At the DFT (r2SCAN) level, the strontium yttrium scandium oxide Sr₁₆YSc₁₅O₄₀ in Cm shows a density ρ of 4.43 g cm⁻³, an energy relative to competing phases of 76 meV per atom and a cohesive energy (E_coh) of 6.28 eV/atom. According to r²SCAN+rVV10, the Rb₃Bi₂I₆Br₃ (0001) surface in P3̄m1 has an ionisation energy of 6.3 eV. At the HSE06 with spin-orbit coupling where it matters, at 300 K level, AIS in Pna2₁ shows a m*_DOS,h (HSE06) of 1.31 m0. At the optB86b-vdW level, hafnium tungstate in C2/m shows a calculated band-gap energy of 3.5 eV. According to DFT (r2SCAN), Be₂GeSiN₄ in Pc has a bulk modulus of 222 GPa. According to DFT (r2SCAN), the strontium copper phosphide SrCu₄P₃ in P4/mmm has a total magnetic moment per atom of 0.0 μB per atom. According to r²SCAN, initial state alone, orthorhombic ZnSiN2 in Pna21 (element: N) has a mean initial-state N 1s core-level binding energy of 394.21 eV and a span of 1s core-level energies over all nitrogen sites without final-state effects of 0.12 eV. According to DFT (r2SCAN), NiAgIn₄ intermetallic in P4/nbm has a total magnetic moment per atom of 0.0 μB per atom. According to DFT (r2SCAN), a (001)-oriented surface of SrAg intermetallic in Pnma has a surface energy σ of 0.5 J/m^2. According to DFT (r2SCAN), HfTaSe4 in Pm (remark: the magnetic order is undecided) has a total magnetic moment per atom of 0.2 μB per atom. At the r²SCAN+U level, knebelite (MnFeSiO₄) shows a bulk modulus of 136 GPa. At the r²SCAN+rVV10 level, the sodium gadolinium iodide Na₃GdI₆ in C2 shows a density ρ of 4.35 g cm⁻³, an energy relative to competing phases of 8 meV per atom and a cohesive energy (E_coh) of 3.15 eV/atom. At the DFT (r2SCAN) level, the nickel titanium vanadium oxide NiTi₄V₇O₂₈ in R3 shows a bulk modulus of 64 GPa. At the PET-MAD, on structures that it relaxed and DFT didn't level, the wurtzite indium(III) phosphide (101̄0) surface in P6₃mc (remark: on (10−10), next to In and P) shows a dissociative adsorption barrier of gas-phase H₂ (MLIP, on MLIP-relaxed structures) of 0.77 eV, an E_TS for H₂ dissociation (relaxed and evaluated with an ML potential) of 0.77 eV and a dissociative adsorption energy of H₂ with fragments on neighboring sites, relaxed and evaluated with a machine-learned potential of -0.08 eV. At the DFT (r2SCAN) level, TiCu2P in I41/amd shows a density ρ of 6.74 g cm⁻³, an energy relative to competing phases of 25 meV per atom, a cohesive energy (E_coh) of 4.59 eV/atom and an electronic density of states at the Fermi level N(E_F) of 0.49 per eV per atom. At the r²SCAN+rVV10 level, Au₂TlBi₄ intermetallic in P4₂/mnm shows a formation energy from the elements of 0.1 eV/atom. According to DD-r²SCANH with spin-orbit coupling, the sodium copper telluride NaCuTe in P4/nmm has a calculated band-gap energy of 1.9 eV. At the the study of a defect (r²SCAN, against HSE06's band edges) level, Agᵢ in indium gallium aluminum oxide InGa₂AlO₆ in C2/c shows a mid-gap defect formation energy in the most favourable chemical-potential limit of 3.35 eV and an interstitial E_f at E_F = E_g/2 (elemental chemical potential) of 3.35 eV. At the RPBE level, the (01-18) surface of Ti4CN3 in R-3m shows an E_ads of CO (RPBE) of -0.507 eV. According to DFT (r2SCAN), Cu₂CdSiSeS₃ in Cm has a r2SCAN-calculated ε_inf of 7.16. According to r²SCAN+rVV10, a (001)-oriented surface of zirconium niobium boride ZrNbB₂ in Amm2 has a surface energy σ of 2.5 J/m^2. According to r²SCAN+rVV10, MgCdS2 in R-3m has a formation energy from the elements of -1.2 eV/atom. At the r²SCANh level, Cd8Sn4Ge4BiP15 in P1 shows a total magnetic moment per atom of 0.0 μB per atom. According to DFT (r2SCAN), the yttrium zirconium germanide Y₂Zr₃Ge₄ in Pnma has a shear modulus of 65 GPa and a Young's modulus of 161 GPa. At the DFT (r2SCAN) level, K3SnSe3 in P21/c shows a formation energy from the elements of -1.2 eV/atom. According to r²SCAN+rVV10, Pd5PbSe2 in I4/mmm has a bulk modulus of 59 GPa. At the DFT (r2SCAN) level, the magnesium zinc telluride MgZn₂Te₃ in Imm2 shows a formation energy from the elements of -0.7 eV/atom. According to r²SCAN+rVV10, the niobium rhodium germanide NbRhGe in Pnma has a cell volume per atom of 15 A^3/atom. At the DFT (r2SCAN) level, Sr₇Ge₃O₂ in Cmmm shows a cell volume per atom of 26 A^3/atom. At the r²SCAN+rVV10 level, the rhodium telluride Rh₃Te₂ in Cmcm shows a density ρ of 10.51 g cm⁻³, an energy relative to competing phases of 30 meV per atom, a cohesive energy (E_coh) of 4.79 eV/atom and an electronic density of states at the Fermi level N(E_F) of 0.61 per eV per atom. At the r²SCAN+rVV10 level, the sodium tin selenide NaSn₃Se₄ in I4/mmm shows a shear modulus of 25 GPa and a Young's modulus of 65 GPa. At the DFT (PBEsol) level, the copper niobium oxide Cu₃Nb₂O₈ in P1̄ shows a formation energy from the elements of -1.7 eV/atom.